Computed values

Calculations on Y4GeSbTe2 (space group P2/m, #10) with r²SCAN+rVV10 yield a nearest neighbours (Y–Ge) of 2.89 Å, a nearest neighbours (Y–Sb) of 3.01 Å and a nearest neighbours (Y–Te) of 3.09 Å.
With r2SCAN, we obtain for BaCa3Pd (space group Pm-3m) a nearest neighbours (Ca–Pd) of 2.90 Å and a nearest neighbours (Ba–Ca) of 4.10 Å.
With r²SCAN+rVV10, we obtain for C12H15Br3 (space group P-1, #2) a nearest neighbours (C–H) of 1.08 Å, a nearest neighbours (C–C) of 1.40 Å and a nearest neighbours (C–Br) of 2.00 Å.
With r2SCAN, we obtain for TiMnRh2 (space group P4/mmm, #123) a nearest neighbours (Ti–Rh) of 2.63 Å and a nearest neighbours (Mn–Rh) of 2.69 Å.
With r2SCAN, we obtain for TaPd5Zn4 (space group P4/mmm, #123) a nearest neighbours (Pd–Zn) of 2.64 Å and a nearest neighbours (Ta–Pd) of 2.82 Å.
Calculations on Cs2TlSbCl6 (space group Fm-3m) with r²SCAN+rVV10 yield a nearest neighbours (Sb–Cl) of 2.63 Å, a nearest neighbours (Tl–Cl) of 2.96 Å and a nearest neighbours (Cs–Cl) of 3.96 Å.
Calculations on LiSrGdTe3 (space group Cmcm, #63) with r²SCAN+rVV10 yield a nearest neighbours (Li–Te) of 2.72 Å, a nearest neighbours (Gd–Te) of 3.11 Å and a nearest neighbours (Sr–Te) of 3.33 Å.
Calculations on Rb2UBr5 (space group Pnma) with r²SCAN+U yield a nearest neighbours (U–Br) of 2.96 Å and a nearest neighbours (Rb–Br) of 3.44 Å.
Calculations on BaCu2Al9 (space group I4_1/amd, #141) with r2SCAN yield a nearest neighbours (Cu–Al) of 2.60 Å and a nearest neighbours (Ba–Al) of 3.42 Å.
Calculations on In7IrVO8 (space group F-43m, #216) with r2SCAN yield a nearest neighbours (V–O) of 1.80 Å, a nearest neighbours (In–O) of 2.11 Å and a nearest neighbours (In–Ir) of 2.56 Å.
Calculations on Sc2FeB6 (space group Pbam, #55) with r2SCAN yield a nearest neighbours (B–B) of 1.67 Å, a nearest neighbours (Fe–B) of 2.19 Å and a nearest neighbours (Sc–B) of 2.42 Å.
Calculations on C12H32Br2CoO10 (space group P-1, #2) with r²SCAN+rVV10 yield a nearest neighbours (H–O) of 0.98 Å, a nearest neighbours (H–C) of 1.09 Å, a nearest neighbours (C–O) of 1.43 Å, a nearest neighbours (Co–O) of 2.02 Å and a nearest neighbours (H–Br) of 2.24 Å.
Calculations on Ta3FeRu2 (space group P4/mmm, #123) with r2SCAN yield a nearest neighbours (Ta–Fe) of 2.66 Å and a nearest neighbours (Ta–Ru) of 2.70 Å.
Calculations on Ni15RhGe4 (space group P4/mmm, #123) with r2SCAN yield a nearest neighbours (Ni–Ge) of 2.49 Å, a nearest neighbours (Ni–Ni) of 2.50 Å and a nearest neighbours (Ni–Rh) of 2.51 Å.
Calculations on Mn3Pd4Al (space group I4/mmm) with r2SCAN yield a nearest neighbours (Mn–Pd) of 2.66 Å and a nearest neighbours (Pd–Al) of 2.66 Å.
Calculations on RbGeBr3 (space group Pna21) with r²SCAN+rVV10 yield a nearest neighbours (Ge–Br) of 2.53 Å and a nearest neighbours (Rb–Br) of 3.48 Å.
Calculations on Ba3Zn4Ga4 (space group Immm, #71) with r2SCAN yield a nearest neighbours (Ga–Ga) of 2.58 Å, a nearest neighbours (Zn–Ga) of 2.63 Å and a nearest neighbours (Ba–Zn) of 3.44 Å.
Calculations on Li4NiPtO6 (space group C2, #5) with r²SCAN+U yield a nearest neighbours (Ni–O) of 1.89 Å, a nearest neighbours (Pt–O) of 2.01 Å and a nearest neighbours (Li–O) of 2.03 Å.
With r2SCAN, we obtain for Rb2LiZnF6 (space group R-3m, #166) a nearest neighbours (Zn–F) of 1.92 Å, a nearest neighbours (Li–F) of 1.98 Å and a nearest neighbours (Rb–F) of 2.92 Å.
Calculations on Mg3In6Ga2 (space group I4/mmm, #139) with r2SCAN yield a nearest neighbours (In–Ga) of 2.67 Å and a nearest neighbours (Mg–In) of 2.96 Å.
Calculations on TiCoSn (space group Pnma, #62) with r2SCAN yield a nearest neighbours (Ti–Co) of 2.52 Å and a nearest neighbours (Co–Sn) of 2.57 Å.
Calculations on PdCrTe6 (space group P-1, #2) with r²SCAN+rVV10 yield a nearest neighbours (Cr–Te) of 2.64 Å and a nearest neighbours (Pd–Te) of 2.73 Å.
With r2SCAN, we obtain for SrAuIn (space group P-62m, #189) a nearest neighbours (Au–In) of 2.91 Å and a nearest neighbours (Sr–Au) of 3.24 Å.
With r2SCAN, we obtain for Ba2PdH4 (space group Pnma) a nearest neighbours (Pd–H) of 1.78 Å and a nearest neighbours (Ba–H) of 2.76 Å.
With r2SCAN, we obtain for La2PtAu3Ga4 (space group P-4m2) a nearest neighbours (Au–Ga) of 2.54 Å, a nearest neighbours (Pt–Ga) of 2.57 Å and a nearest neighbours (La–Au) of 3.38 Å.
With r2SCAN, we obtain for VZn2 (space group I4/mmm) a nearest neighbours (V–V) of 2.63 Å and a nearest neighbours (Zn–Zn) of 2.63 Å.
With r2SCAN, we obtain for Na2YReN4 (space group I2_12_12_1, #24) a nearest neighbours (Re–N) of 1.80 Å, a nearest neighbours (Y–N) of 2.28 Å and a nearest neighbours (Na–N) of 2.31 Å.
Calculations on Cr2Rh3Pt4 (space group C2/m) with r2SCAN yield a nearest neighbours (Cr–Rh) of 2.64 Å, a nearest neighbours (Rh–Pt) of 2.70 Å and a nearest neighbours (Pt–Pt) of 2.71 Å.
With r²SCAN+rVV10, we obtain for C7H6AgF3N2O2 (space group P-1, #2) a nearest neighbours (N–H) of 1.02 Å, a nearest neighbours (C–H) of 1.08 Å, a nearest neighbours (C–O) of 1.24 Å, a nearest neighbours (C–F) of 1.34 Å, a nearest neighbours (C–N) of 1.34 Å and a nearest neighbours (Ag–N) of 2.25 Å.
With r²SCAN+rVV10, we obtain for Fr2OsO3 (space group P6_3/mmc, #194) a nearest neighbours (Os–O) of 1.78 Å and a nearest neighbours (Fr–O) of 3.03 Å.
With r2SCAN, we obtain for GdCr2Al20 (space group Fd-3m) a nearest neighbours (Cr–Al) of 2.54 Å, a nearest neighbours (Al–Al) of 2.69 Å and a nearest neighbours (Gd–Al) of 3.11 Å.
With r2SCAN, we obtain for NaLaBe2H8 (space group P-3, #147) a nearest neighbours (Be–H) of 1.41 Å, a nearest neighbours (Na–H) of 2.23 Å and a nearest neighbours (La–H) of 2.41 Å.